Simulation summary

| Formula | Theory | Remark | Formation energy per atom [eV/atom] |
|---|---|---|---|
| a-Ge₁₆Ga₁₀Te₇₄ | r2SCAN+D3 | a learned potential made the glass | -0.015 |
| a-Si₀.₈₆Al₀.₀₇Y₀.₀₇O₁.₅₅₁N₀.₂₅₃ | r2SCAN meta-GGA | a learned potential made the glass | -2.659 |
| amorphous Ge22Si11Te67 | r2SCAN+D3 | a learned potential made the glass | 0.042 |
| a-Si₀.₅₇Y₀.₄₃O₁.₁₀₇N₀.₄₅₂ | r2SCAN meta-GGA | a learned potential made the glass | -2.726 |
| amorphous 80.8SiO₂-15.5MgO-3.6Y₂O₃ (mol%) | r2SCAN meta-GGA | a learned potential made the glass | -2.971 |
| amorphous 90.7SiO₂-6Y₂O₃-3.3Al₂O₃ (mol%) | r2SCAN meta-GGA | a learned potential made the glass | -3.002 |
| a-Si₁₅Se₈₅ | r2SCAN+D3 | a learned potential made the glass | -0.129 |
| a-Sb₂₅As₁₄Ge₁₂S₂₉.₉Te₁₉.₁ | r2SCAN+D3 | a learned potential made the glass | -0.078 |